Relaxed structures from a DFT study of interstitial H in amorphous Sn-Zn oxide (Sn:Zn = 1:1)

They can include metastable forms and reference structures, such as a clean host or a free molecule. Learned potentials proposed many of the starting structures, and made any amorphous part.

A periodic cell (HO93Sn31Zn31, charge -1), relaxed in r2SCAN:
156
Lattice="12.3916 0 0 0 12.3916 0 0 0 12.3916" pbc="T T T"
O 8.899 4.554 0.043
Sn 3.844 9.068 0.069
Zn 2.199 12.206 0.074
O 4.401 3.79 0.157
O 2.072 5.471 0.394
O 12.102 7.027 0.381
O 3.818 11.072 0.586
Zn 4.02 5.562 0.692
O 8.59 10.119 0.829
Sn 7.936 12.076 0.774
O 5.764 8.915 0.858
Zn 5.878 2.662 1.043
Sn 12.127 2.718 0.953
Zn 0.833 9.642 0.955
O 0.732 11.573 1.048
O 7.701 1.768 1.065
O 1.699 2.151 1.165
O 10.273 2.216 1.323
O 7.428 7.025 1.32
O 2.599 8.751 1.672
O 10.092 6.099 1.849
O 4.524 1.427 1.869
O 6.439 4.366 1.905
Sn 8.22 5.223 1.852
Zn 10.113 9.887 1.902
O 6.437 11.607 1.95
Zn 1.587 4.843 2.168
O 4.414 6.509 2.349
O 11.862 9.062 2.267
Sn 4.527 11.805 2.283
Zn 11.783 6.981 2.453
O 8.996 12.295 2.6
O 12.3 3.838 2.662
Sn 6.08 7.853 2.665
Sn 8.879 1.94 2.833
Zn 0.831 12.152 2.784
Sn 2.907 1.987 3.004
O 3.066 3.968 3.09
O 1.254 6.509 3.1
O 2.775 12.27 3.121
O 7.576 9.079 3.168
O 8.845 3.919 3.253
Sn 2.897 7.675 3.349
Zn 5.338 4.962 3.366
O 4.57 8.728 3.675
Zn 7.031 12.068 3.804
O 1.035 1.564 3.864
O 7.055 1.629 3.882
O 10.113 10.05 3.907
O 6.573 6.469 4.083
O 10.435 1.672 4.188
O 5.13 11.297 4.163
Sn 12.042 9.394 4.316
O 12.268 11.44 4.265
Sn 12.057 2.946 4.523
O 11.692 7.357 4.54
O 1.685 9.017 4.519
Zn 10.274 12.095 4.503
O 3.889 1.765 4.813
Sn 8.382 9.558 4.853
O 5.151 4.107 5.04
Zn 3.2 4.364 5.088
Zn 0.927 6.215 5.14
O 3.069 6.462 5.08
Zn 8.822 4.175 5.154
Zn 5.1 9.663 5.247
O 8.116 11.464 5.302
Zn 3.838 12.261 5.303
Sn 5.876 2.279 5.431
O 1.158 4.188 5.438
Zn 0.949 0.232 5.48
O 10.809 4.227 5.517
O 8.71 6.04 5.723
Zn 10.37 6.977 5.828
O 6.768 8.831 5.88
Sn 6.948 6.83 6.083
O 7.712 2.985 6.165
O 9.592 8.783 6.242
O 2.297 11.473 6.151
O 5.613 0.308 6.301
O 0.059 1.77 6.324
O 12.191 9.543 6.423
Sn 1.838 9.531 6.535
O 3.864 9.034 6.649
O 10.711 11.844 6.566
O 5.354 6.095 6.952
Sn 3.485 6.835 7.082
O 1.539 7.455 7.061
Zn 7.135 11.752 7.063
Zn 1.539 3.14 7.175
O 5.526 2.601 7.453
Sn 10.833 4.256 7.519
O 3.024 4.837 7.466
O 11.212 6.273 7.518
Sn 10.513 10.068 7.54
O 9.925 2.392 7.573
Sn 11.214 0.945 7.747
Zn 4.58 0.997 7.838
O 2.721 1.769 7.883
Zn 5.067 4.367 7.905
O 7.539 7.258 8.076
O 8.592 10.735 8.065
Sn 7.913 2.681 8.15
O 9.015 4.676 8.216
O 6.079 10.226 8.315
O 0.036 3.687 8.496
Zn 9.424 6.623 8.479
O 2.166 9.81 8.518
O 7.468 0.75 8.57
Zn 0.336 6.93 8.58
Sn 4.163 9.866 8.755
O 4.232 7.723 8.871
O 9.776 8.492 8.858
Sn 7.649 9.088 8.89
O 3.96 11.995 9.035
O 0.254 0.826 9.086
O 6.79 3.995 9.153
O 11.558 10.409 9.254
O 10.212 0.241 9.418
Zn 2.574 4.489 9.438
Sn 2.253 0.846 9.593
O 4.442 4.947 9.791
O 1.483 5.998 9.856
Sn 8.356 12.067 10.031
Zn 1.035 9.753 10.051
O 8.88 2.766 10.247
O 12.25 7.99 10.207
O 9.976 5.785 10.311
Sn 5.302 6.724 10.27
O 1.972 2.872 10.363
Zn 0.012 3.195 10.386
Sn 8.295 4.665 10.392
O 6.725 8.205 10.556
O 8.556 10.038 10.55
Sn 10.556 9.062 10.657
O 4.4 9.952 10.733
O 1.312 11.671 10.707
Sn 11.665 12.162 10.815
Zn 5.566 3.73 10.909
Zn 4.86 11.908 11.061
O 6.679 5.584 11.202
O 3.408 0.877 11.33
H 6.196 2.355 11.439
O 6.778 12.018 11.368
O 11.985 1.6 11.602
Sn 1.317 6.887 11.601
O 1.855 8.869 11.677
O 9.351 0.185 11.774
O 4.054 7.133 11.779
O 9.52 7.841 11.923
O 11.333 10.43 11.885
O 11.821 4.235 12.013
Zn 9.204 2.221 12.062
Zn 2.937 2.708 12.085
Sn 10.539 5.885 12.257
Sn 7.645 8.579 12.351

A periodic cell (HO93Sn31Zn31, charge -1), relaxed in HSE06:
156
Lattice="12.3916 0 0 0 12.3916 0 0 0 12.3916" pbc="T T T"
O 8.892 4.549 0.032
O 4.375 3.803 0.142
Sn 3.865 9.055 0.074
Zn 2.203 12.152 0.053
O 2.063 5.524 0.406
O 12.077 7.014 0.373
O 3.83 11.05 0.601
Zn 4.01 5.58 0.687
O 8.575 10.12 0.811
Sn 7.928 12.082 0.776
O 5.776 8.894 0.874
Zn 5.871 2.673 1.032
Sn 12.112 2.727 0.955
Zn 0.886 9.61 1.017
O 7.701 1.763 1.094
O 0.756 11.53 1.055
O 1.673 2.175 1.179
O 10.272 2.224 1.334
O 7.439 7.013 1.335
O 2.637 8.734 1.682
Sn 8.225 5.202 1.836
O 10.079 6.084 1.827
O 4.505 1.438 1.861
O 6.444 4.375 1.897
Zn 10.092 9.904 1.919
O 6.431 11.626 1.945
Zn 1.579 4.84 2.169
O 11.855 9.055 2.276
Sn 4.528 11.828 2.272
O 4.424 6.503 2.363
Zn 11.772 6.982 2.45
O 8.998 12.295 2.586
O 12.292 3.825 2.672
Sn 6.091 7.844 2.679
Sn 8.88 1.932 2.837
Zn 0.838 12.155 2.778
Sn 2.898 1.989 3.009
O 3.044 3.955 3.098
O 1.263 6.515 3.096
O 2.781 12.286 3.106
O 8.824 3.911 3.25
O 7.59 9.059 3.177
Zn 5.373 4.971 3.38
Sn 2.91 7.66 3.357
O 4.581 8.694 3.692
Zn 7.017 12.074 3.805
O 1.034 1.56 3.871
O 7.071 1.631 3.907
O 10.119 10.04 3.913
O 6.584 6.481 4.103
O 5.115 11.286 4.139
O 10.438 1.669 4.178
O 12.266 11.421 4.247
Sn 12.045 9.382 4.317
Sn 12.058 2.935 4.527
O 11.691 7.35 4.536
O 1.681 8.995 4.524
Zn 10.276 12.09 4.504
O 3.901 1.759 4.795
Sn 8.389 9.558 4.854
O 5.155 4.089 5.032
Zn 3.203 4.364 5.082
Zn 0.933 6.204 5.121
O 3.057 6.459 5.091
Zn 8.81 4.168 5.158
Zn 5.1 9.652 5.247
O 8.118 11.456 5.279
Zn 3.83 12.258 5.274
Sn 5.875 2.273 5.441
O 1.149 4.172 5.441
Zn 0.927 0.209 5.48
O 10.804 4.199 5.53
O 8.697 6.029 5.756
Zn 10.369 6.963 5.824
O 6.781 8.833 5.87
Sn 6.953 6.847 6.094
O 2.294 11.453 6.129
O 7.708 2.971 6.188
O 9.606 8.775 6.221
O 5.614 0.305 6.292
O 0.043 1.753 6.325
O 12.197 9.543 6.409
Sn 1.841 9.523 6.535
O 10.726 11.841 6.573
O 3.859 9.027 6.651
O 5.355 6.109 6.933
Sn 3.488 6.839 7.085
O 1.556 7.466 7.084
Zn 7.146 11.757 7.054
Zn 1.514 3.13 7.185
O 5.5 2.6 7.44
Sn 10.826 4.252 7.52
O 3.026 4.858 7.479
O 11.203 6.26 7.523
Sn 10.508 10.06 7.523
O 9.931 2.387 7.595
Sn 11.208 0.937 7.752
Zn 4.557 0.991 7.817
O 2.697 1.75 7.885
Zn 5.079 4.376 7.901
O 8.59 10.705 8.002
O 7.53 7.285 8.082
Sn 7.928 2.671 8.158
O 9.023 4.665 8.233
O 6.069 10.217 8.326
O 0.019 3.69 8.495
Zn 9.414 6.627 8.482
O 2.178 9.808 8.514
O 7.493 0.746 8.573
Zn 0.33 6.933 8.585
Sn 4.162 9.863 8.76
O 4.255 7.73 8.865
O 9.77 8.498 8.857
Sn 7.656 9.111 8.889
O 3.953 11.993 9.039
O 0.243 0.845 9.091
O 6.798 3.967 9.15
O 11.558 10.404 9.212
O 10.212 0.227 9.421
Zn 2.594 4.523 9.457
Sn 2.25 0.85 9.596
O 4.468 4.988 9.78
O 1.455 5.998 9.882
Zn 1.036 9.752 10.049
Sn 8.357 12.096 10.056
O 8.878 2.76 10.246
O 12.243 8.014 10.216
O 9.954 5.788 10.322
Sn 5.33 6.755 10.261
O 1.986 2.875 10.353
Zn 0.026 3.191 10.392
Sn 8.299 4.649 10.377
O 8.572 10.091 10.504
O 6.747 8.237 10.57
Sn 10.546 9.095 10.635
O 4.383 9.946 10.737
O 1.306 11.678 10.681
Sn 11.676 12.18 10.791
Zn 5.569 3.776 10.928
Zn 4.86 11.901 11.039
O 6.714 5.615 11.156
O 3.392 0.865 11.326
O 6.774 12.04 11.371
H 6.263 2.421 11.491
O 11.99 1.592 11.616
Sn 1.285 6.901 11.605
O 1.868 8.849 11.693
O 9.322 0.212 11.784
O 4.11 7.145 11.779
O 11.305 10.48 11.833
O 9.519 7.869 11.901
O 11.806 4.234 12.019
Zn 9.177 2.233 12.083
Zn 2.926 2.688 12.097
Sn 10.523 5.884 12.246
Sn 7.649 8.556 12.374

A periodic cell (HO93Sn31Zn31, charge -1), relaxed in r2SCAN:
156
Lattice="12.3916 0 0 0 12.3916 0 0 0 12.3916" pbc="T T T"
Sn 3.878 8.997 0.004
Zn 2.213 12.153 0.027
O 8.914 4.589 0.063
O 2.268 5.385 0.371
O 12.199 7.029 0.377
O 3.816 11.023 0.579
Zn 4.24 5.493 0.687
O 5.784 8.928 0.807
Sn 7.89 12.08 0.763
Zn 0.814 9.562 0.919
O 7.702 1.828 0.959
Sn 12.196 2.718 0.971
O 8.506 10.081 0.99
O 0.793 11.497 1.04
O 1.77 2.19 1.161
Zn 5.908 2.643 1.315
O 10.348 2.182 1.374
O 7.521 7.122 1.41
O 2.575 8.666 1.575
Sn 8.205 5.241 1.816
O 10.15 6.013 1.825
O 4.506 1.408 1.902
O 6.362 4.47 1.911
O 6.394 11.579 1.942
Zn 10.056 9.647 1.997
Zn 1.612 4.871 2.135
O 11.881 9.029 2.306
Sn 4.485 11.764 2.294
O 4.465 6.584 2.354
Zn 11.712 6.975 2.553
O 8.872 12.36 2.582
O 12.336 3.845 2.673
Sn 6.091 8.05 2.739
Sn 8.873 1.966 2.777
H 8.747 7.575 2.764
Zn 0.84 12.06 2.777
Sn 2.868 1.993 2.995
O 3.119 3.982 3.039
O 1.228 6.501 3.088
O 8.782 3.934 3.217
O 2.76 12.277 3.151
Sn 2.849 7.693 3.317
O 9.332 8.062 3.356
Zn 5.33 5.098 3.459
O 4.441 8.851 3.647
O 6.946 1.698 3.738
Zn 7.037 12.113 3.78
O 1.015 1.59 3.866
O 10.133 10.321 3.937
O 6.599 6.527 4.11
O 10.386 1.706 4.189
O 5.118 11.354 4.196
Sn 11.982 9.431 4.335
O 12.345 11.469 4.319
Sn 12.027 2.97 4.526
O 1.639 9.047 4.513
O 11.718 7.366 4.636
Sn 8.316 9.477 4.566
Zn 10.337 12.169 4.555
O 3.838 1.813 4.82
Zn 3.097 4.406 5.009
O 5.083 4.147 5.127
Zn 8.781 4.193 5.107
O 3.037 6.492 5.067
Zn 0.895 6.26 5.177
Zn 5.082 9.684 5.249
Sn 5.828 2.293 5.332
O 7.979 11.36 5.274
Zn 3.807 12.294 5.302
O 1.113 4.214 5.419
Zn 0.964 0.291 5.499
O 10.738 4.203 5.541
Zn 10.255 7.035 5.782
O 6.742 8.828 5.828
O 8.658 5.964 5.901
O 7.643 2.957 6.058
Sn 6.915 6.86 6.114
O 9.498 8.852 6.151
O 2.298 11.527 6.2
O 5.589 0.458 6.314
O 0.008 1.792 6.333
O 12.141 9.595 6.425
Sn 1.784 9.58 6.515
O 3.81 9.057 6.631
O 10.627 11.904 6.588
O 5.275 6.155 6.939
Zn 7.085 11.684 6.996
Sn 3.405 6.91 7.076
O 1.453 7.474 7.059
Zn 1.423 3.197 7.198
O 2.889 4.895 7.437
Sn 10.635 4.243 7.548
Sn 10.429 10.083 7.48
O 9.762 2.378 7.564
O 5.643 2.724 7.641
Zn 4.788 4.374 7.589
O 11.03 6.235 7.561
Sn 11.146 0.999 7.772
Zn 4.57 1.078 7.859
O 2.748 1.91 7.923
Sn 7.698 2.607 8.044
O 7.426 7.253 8.119
O 8.557 10.75 8.132
O 8.707 4.564 8.331
O 6.04 10.229 8.257
O 7.445 0.662 8.488
O 12.276 3.66 8.456
Zn 9.293 6.614 8.544
O 2.131 9.83 8.492
Zn 0.245 6.86 8.578
Sn 4.12 9.9 8.728
O 9.692 8.496 8.833
O 4.186 7.747 8.86
Sn 7.606 9.099 8.893
O 3.933 12.039 9.005
O 0.232 0.816 9.064
O 11.49 10.408 9.208
O 10.187 0.266 9.45
Zn 2.575 4.441 9.46
Sn 2.221 0.903 9.596
O 4.534 4.886 9.592
O 1.495 5.975 9.83
O 7.238 2.936 10.02
Zn 1.016 9.689 10.026
Sn 8.329 12.032 9.997
Sn 5.386 6.686 10.107
O 12.233 7.981 10.153
O 10.054 5.829 10.292
O 1.864 2.882 10.392
O 9.978 2.991 10.438
Zn 12.067 3.152 10.382
Sn 8.578 4.43 10.443
O 6.708 8.204 10.539
Sn 10.557 9.037 10.61
O 8.511 10.012 10.614
O 4.406 9.965 10.697
O 1.339 11.645 10.656
Zn 5.672 3.776 10.775
O 6.849 5.489 10.807
Sn 11.699 12.113 10.774
Zn 4.83 11.896 11.051
O 3.413 0.895 11.319
O 6.747 12.061 11.341
Sn 1.405 6.792 11.611
O 1.933 8.767 11.574
O 12.04 1.493 11.692
O 4.228 7.036 11.724
O 9.317 0.109 11.772
O 11.387 10.382 11.835
O 9.559 7.857 11.95
Zn 9.503 2.063 12.023
Zn 2.962 2.749 12.05
O 11.948 4.282 12.1
Sn 10.618 5.895 12.253
Sn 7.665 8.611 12.303
O 4.649 3.64 12.37

A periodic cell (HO93Sn31Zn31, charge -1), relaxed in HSE06:
156
Lattice="12.3916 0 0 0 12.3916 0 0 0 12.3916" pbc="T T T"
Sn 3.902 8.984 0.015
Zn 2.212 12.093 0.001
O 8.903 4.605 0.052
O 2.262 5.425 0.382
O 12.182 7.019 0.368
O 3.822 11.002 0.596
Zn 4.234 5.505 0.694
O 5.797 8.912 0.82
Sn 7.882 12.09 0.752
O 7.697 1.831 0.972
Sn 12.186 2.728 0.971
Zn 0.878 9.528 0.994
O 8.503 10.091 0.967
O 0.808 11.453 1.045
O 1.749 2.212 1.173
Zn 5.905 2.657 1.312
O 10.349 2.188 1.378
O 7.535 7.119 1.42
O 2.621 8.649 1.592
Sn 8.21 5.238 1.806
O 10.143 6.006 1.81
O 4.49 1.425 1.897
O 6.377 4.477 1.917
O 6.385 11.608 1.921
Zn 10.046 9.654 2.01
Zn 1.602 4.871 2.141
O 11.882 9.024 2.32
Sn 4.486 11.793 2.279
O 4.475 6.575 2.373
Zn 11.697 6.979 2.564
O 8.865 12.368 2.563
O 12.327 3.829 2.683
Sn 8.872 1.966 2.772
H 8.754 7.577 2.763
Sn 6.129 8.078 2.769
Zn 0.849 12.065 2.769
Sn 2.857 1.996 2.999
O 3.092 3.969 3.049
O 1.237 6.511 3.089
O 2.765 12.295 3.131
O 8.773 3.93 3.208
Sn 2.874 7.669 3.327
O 9.345 8.066 3.345
Zn 5.366 5.118 3.476
O 4.458 8.805 3.678
O 6.961 1.698 3.759
Zn 7.031 12.114 3.766
O 1.014 1.586 3.874
O 10.132 10.309 3.946
O 6.612 6.544 4.128
O 10.389 1.703 4.172
O 5.103 11.341 4.167
Sn 11.986 9.422 4.34
O 12.34 11.452 4.298
Sn 12.026 2.957 4.53
O 1.637 9.023 4.524
Zn 10.342 12.163 4.549
O 11.718 7.365 4.642
Sn 8.315 9.462 4.559
O 3.852 1.807 4.803
Zn 3.098 4.403 5.006
O 5.085 4.129 5.12
Zn 8.776 4.194 5.104
O 3.027 6.484 5.081
Zn 0.905 6.261 5.168
O 7.962 11.335 5.25
Sn 5.832 2.288 5.334
Zn 5.089 9.674 5.254
Zn 3.802 12.292 5.273
O 1.104 4.196 5.424
Zn 0.945 0.267 5.496
O 10.733 4.175 5.552
Zn 10.258 7.033 5.797
O 6.758 8.829 5.838
O 8.65 5.967 5.91
O 7.637 2.957 6.071
Sn 6.922 6.874 6.124
O 9.506 8.854 6.143
O 2.297 11.506 6.176
O 5.591 0.462 6.306
O 12.381 1.772 6.333
O 12.146 9.602 6.416
Sn 1.788 9.569 6.516
O 3.808 9.05 6.64
O 10.624 11.902 6.591
O 5.277 6.165 6.915
Zn 7.098 11.687 6.987
Sn 3.412 6.911 7.079
O 1.471 7.481 7.078
Zn 1.401 3.18 7.201
O 2.897 4.909 7.449
Sn 10.63 4.236 7.548
Sn 10.422 10.083 7.467
O 9.761 2.374 7.582
O 5.645 2.724 7.643
Zn 4.798 4.386 7.591
O 11.025 6.221 7.57
Sn 11.132 0.992 7.772
Zn 4.56 1.074 7.848
O 2.731 1.889 7.923
Sn 7.696 2.604 8.044
O 7.422 7.27 8.124
O 8.552 10.741 8.115
O 8.722 4.556 8.333
O 6.033 10.215 8.275
O 7.465 0.664 8.489
O 12.262 3.664 8.455
O 2.142 9.822 8.491
Zn 9.29 6.617 8.552
Zn 0.241 6.871 8.589
Sn 4.12 9.889 8.735
O 9.681 8.503 8.834
O 4.21 7.743 8.855
Sn 7.608 9.107 8.899
O 3.928 12.033 9.007
O 0.217 0.839 9.065
O 11.48 10.408 9.169
O 10.182 0.259 9.448
Zn 2.581 4.469 9.473
Sn 2.215 0.909 9.597
O 4.543 4.917 9.59
O 1.471 5.981 9.86
O 7.242 2.953 10.002
Zn 1.02 9.69 10.031
Sn 8.326 12.032 9.997
Sn 5.401 6.702 10.112
O 12.225 8.013 10.161
O 10.044 5.831 10.304
O 1.885 2.879 10.385
O 9.974 3 10.448
Zn 12.063 3.151 10.386
Sn 8.582 4.431 10.435
O 6.727 8.21 10.553
Sn 10.547 9.067 10.591
O 8.506 10.033 10.591
O 1.323 11.655 10.628
O 4.388 9.954 10.703
Sn 11.698 12.133 10.749
Zn 5.675 3.801 10.765
O 6.863 5.498 10.775
Zn 4.832 11.89 11.019
O 3.395 0.872 11.314
O 6.744 12.07 11.329
Sn 1.388 6.802 11.624
O 1.945 8.752 11.6
O 12.034 1.489 11.701
O 4.264 7.045 11.727
O 9.283 0.13 11.762
O 11.342 10.437 11.785
O 9.558 7.881 11.928
Zn 9.501 2.067 12.03
Zn 2.97 2.716 12.06
O 11.932 4.283 12.11
Sn 10.607 5.899 12.248
Sn 7.67 8.601 12.318
O 4.649 3.645 12.36
